Simulation summary

When monoclinic Ge$_{2}$NiTi$_{2}$ (C2/m) is calculated with DFT-r2SCAN, the volume is 14.8 Å³/atom.

We ran DFT (LDA) on orthorhombic C$_{2}$Cl$_{4}$N$_{3}$P (Cmcm) (pressurized to 1.5 GPa) and found that its volume is 16.6 Å³/atom.

We ran DFT-PBEsol on Ba2TiNbO6 (P4/mmm) and found that its volume is 13.0 Å³/atom.

We ran PET-MAD-S 1.6+D3(BJ) (machine-learned potential) on spinel Al$_{2}$CdO$_{4}$ (Fd$\bar{3}$m) (pressurized to 4 GPa) and found that its volume is 10.2 Å³/atom.

When hexagonal Bi$_{5}$InTa$_{3}$ (P6/mmm) (-3% (10$\bar{1}$0) biaxial strain) is calculated with DFT-PBEsol, the volume is 26.7 Å³/atom.

When tetragonal Sb$_{3}$Sn (I4/mmm) is calculated with DFT-r2SCAN, the volume is 29.1 Å³/atom.

When Ag5Cd2 (P-1) is calculated with DFT-PBEsol, the volume is 17.5 Å³/atom.

When tetragonal Ga$_{2}$STe (P4/mmm) is calculated with DFT-r2SCAN, the volume is 21.7 Å³/atom.

We ran PET-OMAD-S (machine-learned potential) on orthorhombic Hg$_{2}$PbSe$_{2}$Te (Immm) and found that its volume is 26.3 Å³/atom.

When rhombohedral CGePb$_{2}$ (R3m) is calculated with PET-OMat-S (machine-learned potential), the volume is 26.1 Å³/atom.

When In5BN5P (Cm) is calculated with SevenNet-0 (machine-learned potential), the volume is 15.9 Å³/atom.

When Ba3P2O2Te6 (P-3m1) is calculated with MACE-MPA-0 (machine-learned potential), the volume is 34.7 Å³/atom.